Simulation summary

[r²SCAN+rVV10] amorphous SiO2 with 4.1 OH per nm², band of the Si-O stretch of OH bonded to Hf and Si (one mode per cell) at the reacting site before the step (O)2HfCl2* + H2O → (O)2HfCl(OH)* + HCl (earlier: HfCl4 binds at O-H and loses Cl as HCl, then the grafted group loses Cl as HCl to another O-H), 1.5 nm² cell (remark: not checked against measurements; one small patch, and a learned potential made the glass): infrared intensity per cell for polarization perpendicular to the surface = 37 km/mol
[r²SCAN+rVV10] bare (0001)-oriented β-Si₃N₄ surface, band of the torsion of CH3 bonded to N (mixed with the skeletal bend at Si bonded to three C and N; one mode per cell) at the reacting site after the step SiMe3(NMe2) → SiMe3* + NMe2*, cell area 1.5 nm² (remark: not checked against measurements; the product may have lower forms; less sure, as it couples to atoms that were held): infrared intensity per cell for polarization perpendicular to the surface = 1.6 km/mol
[r²SCAN+rVV10] amorphous InGaZnO4 with 6.9 OH per nm², band of the antisymmetric deformation of CH3 bonded to Sn (4 modes per cell) at the reacting site after the step O-SnMe3* + H2O → O-SnMe2(OH)* + CH4 (earlier: SnMe4 binds at O-H and loses Me as CH4), 1.2 nm² cell (remark: not checked against measurements; one small patch, and a learned potential made the glass; the product may have lower forms): infrared intensity per cell for polarization perpendicular to the surface = 2.8 km/mol
[GGA-PBEsol] (0001)-oriented hexagonal La₂O₃ with a hydroxylated surface (OH coverage: 10.0 nm⁻²), band of the antisymmetric La-O stretch of O bonded to three La and Si (mixed with the skeletal bend at Si bonded to three C and O; skeletal bend at La bonded to six O; one mode per cell) at the reacting site after the step O-H* + SiMe3(NMe2) → O-SiMe3* + HNMe2, cell area 1.2 nm² (remark: not checked against measurements; one of several forms of this termination; the product may have lower forms; less sure, as it couples to atoms that were held): infrared intensity per cell for polarization perpendicular to the surface = 0.0 km/mol
[GGA-PBEsol] bare ruthenium (0001) substrate, band of the antisymmetric deformation of CH3 bonded to C (the lower in wavenumber of 2 such; one mode per cell) at the reacting site after the step AlMe2(OiPr) → AlMe(OiPr)* + Me*, cell area 1.0 nm² (remark: not checked against measurements; the product may have lower forms): infrared intensity per cell for polarization perpendicular to the surface = 0.4 km/mol
[rev-vdW-DF2] hydroxylated m-HfO₂(001) surface at a bridging OH coverage of 7.6 nm⁻², band of the Mo-O stretch of O bonded to Mo (one mode per cell) at the reacting site after the step O-H* + MoO2Cl2 → O-MoO2Cl* + HCl, cell area 1.1 nm² (remark: not checked against measurements; the product may have lower forms): infrared intensity per cell for polarization perpendicular to the surface = 69 km/mol
[r²SCAN+rVV10] H-terminated Si(100)-(2×1) (one H per dimer atom), band of the skeletal bend at CH bonded to two C and Ru (mixed with the skeletal bend at Ru bonded to five C and two Si; bend of CH bonded to two C and Ru; the higher in wavenumber of 2 such; one mode per cell) at the reacting site after the step Si-H* + Ru(EtCp)(dmpd) → Si-Ru(EtCp)* + Hdmpd (dmpd = 2,4-dimethylpentadienyl), cell area 1.2 nm² (remark: not checked against measurements; the product may have lower forms): infrared intensity per cell for polarization perpendicular to the surface = 0.1 km/mol
[rev-vdW-DF2] GaN(10-10), with one NH2 on each top Ga and one H on each top N, band of the bend of NH bonded to three Ga (2 modes per cell) at the reacting site after the step N-H* + HfCl4 → N-HfCl3* + HCl, 1.0 nm² cell (remark: not checked against measurements; the product may have lower forms): infrared intensity per cell for polarization perpendicular to the surface = 7.9 km/mol
[rev-vdW-DF2] bare tungsten (110) substrate, band of the W-O stretch of O bonded to C and two W (mixed with the skeletal bend at C bonded to O, Ru and three W; one mode per cell) at the reacting site after the step Ru(dmbd)(CO)3 → Ru(dmbd)(CO)2* + CO* (dmbd = 2,3-dimethylbutadiene), cell area 1.1 nm² (remark: not checked against measurements; the product may have lower forms): infrared intensity per cell for polarization perpendicular to the surface = 0.0 km/mol
[rev-vdW-DF2] bare rhodium (111) substrate, band of the up-and-down vibration of H bonded to three Rh (one mode per cell) at the reacting site before the step C5H5* + H* → CpH (earlier: CpH dissociates at a bond to H), cell area 1.0 nm² (remark: not checked against measurements): infrared intensity per cell for polarization perpendicular to the surface = 0.2 km/mol
[GGA-PBEsol] hydroxylated α-Al2O3(0001), with 15.3 bridging OH per nm², band of the O-H stretch of OH bonded to two Al (one mode per cell) at the reacting site after the step O-SiMe3* + AlMe3 → O-AlMe2* + SiMe4 (earlier: SiMe3(NMe2) binds at O-H and loses NMe2 as HNMe2), 1.4 nm² cell (remark: not checked against measurements; the product may have lower forms): infrared intensity per cell for polarization perpendicular to the surface = 11 km/mol
[GGA-PBEsol] Ge(110) surface with all other sites capped by H, band of the As-H stretch of AsH2 bonded to Ge (2 modes per cell) at the reacting site after the step AsH3(g) → AsH2* + H* (at two bonded surface atoms (bare Ge and bare Ge)), cell area 1.4 nm² (remark: not checked against measurements; the product may have lower forms): infrared intensity per cell for polarization perpendicular to the surface = 1.5 km/mol